First-principles data

## AuInSb₂ [P4̄m2], on the lattice of InGaSb2
DFT-PBEsol results
average DOS within approximately ±0.2 eV of the Fermi level: 0.495 states/eV per atom
mean Fermi speed: 6.777 10⁵ m/s

## CdMgO₄Zn₂ [P3m1], +0.75% biaxial strain in the (11-20) plane
DFT-PBE results
lattice parameter a: 3.364 angstrom
c-axis lattice parameter: 11.07 angstrom
ρ: 5.111 g/cm3
avg. NN distance rNN: 2.019 angstrom
minimum first-shell distance around O: 1.983 angstrom
longest O bond length in the first coordination shell: 2.248 angstrom